Simulation summary

Task: estimate the r²SCAN+rVV10 result for FeW17S36 in Amm2.
Answer: density 7.37 g/cm³, energy above competing phases 42 meV/atom, cohesive energy 5.64 eV/atom and states at Fermi level 0.07 per eV per atom

Q: What does r²SCAN+rVV10 give for CsRb2Pd4Sn2 in No. 42 (remark: the magnetic order is undecided)?
A: The largest atomic moment is 0.06 μB, the magnetisation is 0.02 T and the size of the spin polarisation at Fermi level is 1 %.

Task: estimate the DFT (PBEsol) result for Sc4Hf3WN8 in R-3m.
Answer: density 9.56 g/cm³, energy above competing phases 47 meV/atom and states at Fermi level 0.27 per eV per atom

Q: What does r²SCAN+rVV10 give for PtZn2Ga in No. 123?
A: The density is 11.60 g/cm³, the energy above competing phases is 135 meV/atom, the cohesive energy is 3.46 eV/atom and the states at Fermi level is 0.24 per eV per atom.

Task: estimate the r²SCAN+U+rVV10 result for CsMoTcO7 in Cmc21.
Answer: density 4.72 g/cm³ and energy above competing phases 27 meV/atom

Q: What does r2SCAN meta-GGA give for the (210) facet of TaFeSi2 in No. 55?
A: The surface energy is 2.22 J/m2.

Q: What does r2SCAN meta-GGA give for the (111) facet of Ga8BiAs7 in No. 216 (remark: may be polar)?
A: The surface energy is 0.88 J/m2.

Q: What does r2SCAN meta-GGA give for V_O^{0} in SrLaScZrO6 in No. 7 (O-rich growth conditions)?
A: The formation energy is 6.88 eV.

Task: estimate the r²SCAN+rVV10 result for Th2Mg3Bi3 in No. 193.
Answer: formation energy -0.30 eV/atom

Q: What does HSE06 hybrid DFT give for Mg7TiO9 in P312?
A: The volume is 9.7 Å³/atom.

Q: What does r2SCAN meta-GGA give for Y2SiPoO4 in No. 57?
A: The formation energy is -3.06 eV/atom.

Task: estimate the r²SCAN+rVV10 result for Pb6La2HfSn2Te13 in P-1.
Answer: bulk modulus 31 GPa

Q: What does HSE06 hybrid DFT give for double perovskite Ba2ScTaO6?
A: The magnetic moment is 0.00 μB/atom.

Task: estimate the HSE06 hybrid DFT result for Cd31CmAsTe23S8 in No. 8.
Answer: calculated band gap 1.39 eV

Q: What does r2SCAN meta-GGA give for Cd as a dilute alloying solute in Sc16CdGe11 in No. 81 (remark: with the Cd on Sc)?
A: The heat of solution of the dopant is 1.26 eV, the heat of solution of the dopant at saturation is 1.26 eV and the change of volume by one atom of the dopant is 1.4 Å³.

Q: What does r2SCAN meta-GGA give for Ag2Co2O7 in No. 227?
A: The magnetic moment is 0.27 μB/atom.